Simulation summary

Within HSE06 (relaxed in HSE06), O_i in low-density a-InGaZnO4 (ρ = 5.24 g/cm³) (at a site where it rests at charge 0 as a peroxide ion, with O bonded to In at 2.14 Å, In at 2.15 Å, and O bonded to Zn at 2.04 Å, In at 2.28 Å, Fermi level at the conduction band minimum, against ½O2) (remark: a learned potential made the glass; not checked against measurements, and a related check on crystals missed; one site in one model; includes a lasting rearrangement of the glass) is found to have a charged-state formation energy (q = -2) of -1.53 eV.

Within HSE06 hybrid DFT, the point defect W(Hf) in ordered Hf0.5Zr0.5O2 in Pc, No. 7 (net spin 1 μB at charge +1 and 2 μB at charge 0) (remark: the host also self-traps holes; such values missed their lab check) is found to have a luminescence band width at 0 K for capture of a hole by the defect with charge 0 of 0.54 eV.

the second transition state in the aqueous cleavage of the Si-O bond of Si(OH)3-OSi(OH)3 (a cluster model of SiO2) by acid hydrolysis with H3O⁺ (no further explicit waters, etchant at 1 mol/L, associative path; at this point: Si-O breaks) was studied in B3LYP-D4/C-PCM, where its silicon–oxygen separation along the bond to the leaving group equals 2.280 angstrom and its imaginary frequency (absolute value) equals 129 cm^-1.

The point defect F(i) in monoclinic gallium oxide (in the growth that favours it most, with chemical potentials relative to the elements of -2.69 eV for F) was studied in r2SCAN with HSE06 band edges (remark: a lower state may be missing; the guest may have taken a host atom's site; an unsure finite-size correction; not checked against measurements), where its formation energy (charge +3, Fermi level at VBM) equals 0.11 eV.